{"compound": "Ca4AlSn3", "space_group": "I4/mcm", "system": "(101) surface, 8.0 Å film", "method": "hybrid DFT (HSE06)", "electronic density of states near the Fermi level (within about 0.2 eV) [states/eV per atom]": 0.305}
{"compound": "Cs₃I₅Rb₂", "space_group": "C2/m, #12", "method": "DFT (PBEsol)", "remark": "without LO-TO splitting", "highest phonon wavenumber at q = 0 (without LO–TO splitting) [cm-1]": 74}
{"compound": "BRu", "space_group": "P6₃/mmc, #194", "method": "PBEsol+DMFT", "calculated band gap [eV]": 0.00}
{"compound": "AlPtTh", "space_group": "P31m, #157", "system": "neutral vacant Pt site (Va(Pt)) (6-fold site), 54-atom simulation cell", "method": "r²SCAN+SOC", "electronic density of states near the Fermi level (within about 0.4 eV) [states/eV per atom]": 0.506}